Computed values

atomic H adsorbed on hydroxylated α-Al2O3(0001), with 5.1 terminal OH and 5.1 bridging OH per nm², adsorbate loading of 0.73 per nm² / rev-vdW-DF2//r2SCAN+rVV10 (remark: not checked against measurements) / adsorption energy (negative if bound): -0.27 eV / ΔE<sub>ads</sub> relative to ½ H<sub>2</sub>(g): 2.16 eV
adsorption system of TiCl<sub>4</sub> on hydroxylated Y<sub>2</sub>O<sub>3</sub>(111) (bixbyite), 3.1 bridging OH nm^-2, coverage 0.52 × 10¹⁴ cm⁻², molecular state / HSE06-D3//r2SCAN+rVV10 (remark: not checked against measurements; at best metastable, as a reacted form is lower in r2SCAN+rVV10) / adsorption energy (negative if bound): -3.69 eV
Al(N(CH3)2)2(iPr-amd) adsorbed on Al-terminated θ-CuAl2(001), iPr-amd: N,N'-diisopropylacetamidinate / rev-vdW-DF2 (remark: this method missed its lab check) / adsorption energy E<sub>ads</sub> (negative = bound): -2.22 eV / reaction energy to form it from solid aluminum and gaseous CH<sub>4</sub>, NH<sub>3</sub> and H<sub>2</sub>: 6.55 eV
W(NtBu)2(NMe2)2 adsorbed on hydroxylated monoclinic HfO2(-111), with 2.3 terminal OH and 2.3 bridging OH per nm², coverage 0.57 per nm², intact / HSE06-D3//r2SCAN+rVV10 (remark: not checked against measurements; at best metastable, as a reacted form is lower in r2SCAN+rVV10) / adsorption energy (negative if bound): -2.19 eV
SiH3(NMe2) adsorbed on Si(100)-(2×1), with one Cl on each dimer atom, coverage 0.85 × 10¹⁴ cm⁻², molecular state / RPBE-D3//r2SCAN+rVV10 (remark: not checked against measurements) / adsorption energy (negative if bound): -0.30 eV
SiMe2Cl2 adsorbed on α-quartz SiO2(0001) with 9.7 geminal silanols per nm², coverage 0.70 × 10¹⁴ cm⁻², molecular state / RPBE-D3//r2SCAN+rVV10 (remark: the same calculation in r2SCAN+rVV10 missed its lab check) / adsorption energy (negative if bound): -0.33 eV
octafluorocyclobutane adsorbed on amorphous InGaZnO4 with 6.9 OH per nm², coverage 0.86 per nm², intact / HSE06-D3//r2SCAN+rVV10 (remark: not checked against measurements; one small patch, and a learned potential made the glass; the surface is metastable, as it has a lower form) / adsorption energy (negative if bound): -0.44 eV
Zn(N(CH3)2)(C2H5) adsorbed on Mo(110) / RPBE//rev-vdW-DF2 (remark: the same calculation in rev-vdW-DF2 missed its lab check) / adsorption energy E<sub>ads</sub> (negative = bound): -1.37 eV / reaction energy to form it from solid zinc and gaseous CH<sub>4</sub>, NH<sub>3</sub> and H<sub>2</sub>: 3.40 eV
Ti(CH3CH(CH3)O)4 adsorbed on Si-terminated C54-TiSi2(111) / r2SCAN+rVV10//rev-vdW-DF2 (remark: the same calculation in rev-vdW-DF2 missed its lab check) / adsorption energy E<sub>ads</sub> (negative = bound): -2.00 eV / reaction energy to form it from solid titanium and gaseous CH<sub>4</sub>, H<sub>2</sub>O and H<sub>2</sub>: 3.08 eV
SiMe2(NMe2)2 adsorbed on Ir(111), with a quarter layer of O in fcc hollows (2×2), coverage 0.98 per nm², intact / r2SCAN+rVV10 (remark: not checked against measurements) / adsorption energy (negative if bound): -1.66 eV
HF/GaAs(110) adsorption system with a bare substrate, coverage 0.74 × 10¹⁴ cm⁻², molecular state / RPA+rSE@PBEsol//r2SCAN+rVV10 (remark: not checked against measurements) / adsorption energy (negative if bound): -0.50 eV
adsorbed C<sub>2</sub>H<sub>4</sub> on Si-terminated NiSi<sub>2</sub>(111) / rev-vdW-DF2 (remark: this method missed its lab check) / adsorption energy E<sub>ads</sub> (negative = bound): -1.13 eV / ΔE<sub>form</sub> (ref. CH<sub>4</sub>(g) and H<sub>2</sub>(g)): 1.22 eV
CF adsorption complex on clean Rh(111), coverage 1.01 × 10¹⁴ cm⁻², molecular state / rev-vdW-DF2 (remark: the same calculation in r2SCAN+rVV10 missed its lab check) / adsorption energy (negative if bound): -5.35 eV
benzotriazole adsorbed on bare TiN(100), coverage 0.86 × 10¹⁴ cm⁻², molecular state / vdW-DF2 (remark: the same calculation in r2SCAN+rVV10 missed its lab check) / adsorption energy (negative if bound): -1.29 eV
Mo(CO)₆ on hydroxylated anatase TiO₂(001) with 4.7 terminal OH per nm², coverage 0.78 × 10¹⁴ cm⁻², molecular state / RPA+rSE@PBEsol//r2SCAN+rVV10 (remark: not checked against measurements; the real surface's reconstruction is left out) / adsorption energy (negative if bound): -0.60 eV
N2 adsorbed on hydroxylated wurtzite ZnO(10-10), with 3.0 terminal OH, 3.0 bridging OH and 3.0 H2O per nm², coverage 0.75 per nm², intact / ωB97M-V//r2SCAN+rVV10 (remark: not checked against measurements) / adsorption energy (negative if bound): -0.17 eV